According to SevenNet-l3i5 (machine-learned potential), AuCu2In (F-43m, #216) has an elastic constant C11 of 89.77 GPa, an elastic constant C12 of 116.9 GPa and an elastic constant C44 of 12.91 GPa. At the SevenNet-l3i5 (machine-learned potential) level, La2ZrN2S2 (P-6m2, #187) shows an elastic constant C11 of 174.1 GPa, an elastic constant C12 of 108.3 GPa, an elastic constant C13 of 54.03 GPa, an elastic constant C33 of 250.8 GPa and an elastic constant C44 of -11.64 GPa. At the GFN1-xTB (tight binding) level, nickel disilicide (NiSi2) (Fm-3m, #225) shows an elastic constant C11 of 95.95 GPa, an elastic constant C12 of 97.46 GPa and an elastic constant C44 of 17.49 GPa. At the LDA level, aluminum (Al) (Im-3m, #229) (remark: doubtful: the cell is unstable against strain in DFT) shows an elastic constant C11 of 50.12 GPa, an elastic constant C12 of 85.39 GPa and an elastic constant C44 of 43.46 GPa. According to PET-MAD-S 1.6 (machine-learned potential), Pb3ZnSe4 (R-3m) has an elastic constant C11 of 55.80 GPa, an elastic constant C12 of 61.42 GPa, an elastic constant C13 of 42.97 GPa, an elastic constant C33 of 86.17 GPa and an elastic constant C44 of 24.25 GPa. At the LDA level, RuNiSi (F-43m, #216) (remark: doubtful: the cell is unstable against strain in DFT) shows an elastic constant C11 of 235.9 GPa, an elastic constant C12 of 217.4 GPa and an elastic constant C44 of -0.26 GPa. According to PBEsol, RbKO (P4/nmm, #129) (remark: doubtful: the cell is unstable against strain in DFT) has an elastic constant C11 of 33.55 GPa, an elastic constant C12 of 7.67 GPa, an elastic constant C13 of 16.64 GPa, an elastic constant C33 of 51.53 GPa and an elastic constant C44 of -37.74 GPa. According to SevenNet-0 (machine-learned potential), molybdenum monoarsenide (MoAs) (I4_1md, #109) has an elastic constant C11 of -439.8 GPa, an elastic constant C12 of 797.5 GPa, an elastic constant C13 of 134.8 GPa, an elastic constant C33 of 159.7 GPa and an elastic constant C44 of 11.65 GPa. According to SevenNet-0 (machine-learned potential), PtCuAl2 (P4/mmm, #123) has an elastic constant C11 of 196.1 GPa, an elastic constant C12 of 118.6 GPa, an elastic constant C13 of 126.5 GPa, an elastic constant C33 of 136.0 GPa and an elastic constant C44 of 27.27 GPa. At the PBEsol level, antifluorite lithium sulfide (remark: doubtful) shows an elastic constant C11 of 86.08 GPa, an elastic constant C12 of 20.69 GPa, a Poisson's ratio (Hill average) of 0.187 and a longitudinal speed of sound in a polycrystal of 7.196 km/s. At the rev-vdW-DF2 level, InBN2 (P-6m2, #187) (remark: doubtful: the cell is unstable against strain in DFT) shows an elastic constant C11 of -228600 GPa, an elastic constant C12 of 229200 GPa, an elastic constant C13 of 62.04 GPa, an elastic constant C33 of 32.20 GPa and an elastic constant C44 of 35.52 GPa. At the MACE-MPA-0 (machine-learned potential) level, scandium oxysulfide (Sc2O2S) (I4/mmm, #139) (remark: doubtful: the cell is unstable against strain in DFT) shows an elastic constant C11 of 234.7 GPa, an elastic constant C12 of 48.85 GPa, an elastic constant C13 of 32.63 GPa, an elastic constant C33 of 182.9 GPa and an elastic constant C44 of -9.26 GPa. According to SevenNet-0 (machine-learned potential), Zn6O4SeS (P-3m1, #164) has an elastic constant C11 of 190.4 GPa, an elastic constant C12 of 146.8 GPa, an elastic constant C13 of 107.3 GPa, an elastic constant C33 of 230.4 GPa and an elastic constant C44 of 28.00 GPa. According to PET-MAD-S 1.6 (machine-learned potential), YAg2InH8 (I-4, #82) has an elastic constant C11 of 64.11 GPa, an elastic constant C12 of 49.75 GPa, an elastic constant C13 of 42.26 GPa, an elastic constant C33 of 83.96 GPa and an elastic constant C44 of -4.45 GPa. At the MACE-MPA-0 (machine-learned potential) level, LiTlSnSb2 (P-4m2) shows an elastic constant C11 of 24.75 GPa, an elastic constant C12 of 20.26 GPa, an elastic constant C13 of 23.23 GPa, an elastic constant C33 of 38.92 GPa and an elastic constant C44 of -4.15 GPa. At the MACE-MPA-0 (machine-learned potential) level, Ag3Cu2PdSn2 (R3m, #160) shows an elastic constant C11 of 128.9 GPa, an elastic constant C12 of 84.00 GPa, an elastic constant C13 of 68.67 GPa, an elastic constant C33 of 139.2 GPa and an elastic constant C44 of 6.55 GPa. According to PBE, CuAl (Pm-3m, #221) (remark: doubtful: the cell is unstable against strain in DFT) has an elastic constant C11 of 97.91 GPa, an elastic constant C12 of 125.0 GPa and an elastic constant C44 of 42.75 GPa. At the PET-OMAD-S (machine-learned potential) level, AgInSn (F-43m, #216) shows an elastic constant C11 of 47.27 GPa, an elastic constant C12 of 57.07 GPa and an elastic constant C44 of -8.86 GPa. At the PET-OMat-S (machine-learned potential) level, Pb2CGe (R3m) shows an elastic constant C11 of 148.5 GPa, an elastic constant C12 of 54.33 GPa, an elastic constant C13 of -3.94 GPa, an elastic constant C33 of 51.59 GPa and an elastic constant C44 of -11.05 GPa. According to PET-OMat-S (machine-learned potential), Au4Ag5Sb3 (P3m1) has an elastic constant C11 of 101.6 GPa, an elastic constant C12 of 78.81 GPa, an elastic constant C13 of 64.39 GPa, an elastic constant C33 of 78.01 GPa and an elastic constant C44 of 1.81 GPa. According to PBEsol, lanthanum scandate (LaScO3) (P3m1, #156) (remark: doubtful: the cell is unstable against strain in DFT) has an elastic constant C11 of 201.9 GPa, an elastic constant C12 of 157.3 GPa, an elastic constant C13 of 83.57 GPa, an elastic constant C33 of 142.3 GPa and an elastic constant C44 of 66.85 GPa. According to PET-OMat-S (machine-learned potential), Mg5In3 (P3m1, #156) has an elastic constant C11 of 47.22 GPa, an elastic constant C12 of 23.18 GPa, an elastic constant C13 of 25.63 GPa, an elastic constant C33 of 61.94 GPa and an elastic constant C44 of 0.34 GPa. At the PET-MAD-S 1.6 (machine-learned potential) level, AgYS2 (R-3m, #166) (at the lattice parameters of NaYS2) shows an elastic constant C11 of 107.5 GPa, an elastic constant C12 of 45.03 GPa, an elastic constant C13 of 36.44 GPa, an elastic constant C33 of 70.87 GPa and an elastic constant C44 of -7.79 GPa. At the PET-OMat-S (machine-learned potential) level, IrCuAl4 (I422, #97) shows an elastic constant C11 of 140.9 GPa, an elastic constant C12 of 144.8 GPa, an elastic constant C13 of 78.92 GPa, an elastic constant C33 of 170.9 GPa and an elastic constant C44 of 14.43 GPa.